Crystal; System; Theory; Remark; Isotropic static electronic polarizability [Å3]
gaseous Si(NEt2)(OMe)2; name: (diethylamido)dimethoxosilicon; ωB97M-V without VV10//ωB97X-D3(BJ); not checked against measurements; 18.2